DFT results

Within r2SCAN, K2AlRhSeS3 [Cm] (1 + 1 superlattice) (remark: doubtful) is found to have a hole eff. mass (directional harmonic avg.) of 1.213 m_e.
Cs3Rb3TeSe5 [P31m] (1 + 1 superlattice) was studied in r2SCAN (remark: doubtful), where its hole eff. mass (directional harmonic avg.) equals 2.091 m_e.
BeMgCdSSe2 [Pmm2] (1 + 1 superlattice) was studied in optPBE-vdW, where its hole eff. mass (directional harmonic avg.) equals 0.475 m_e.
Within mTASK, MgZnS2 [P3m1] (1 + 1 superlattice) is found to have a hole eff. mass (directional harmonic avg.) of 0.628 m_e.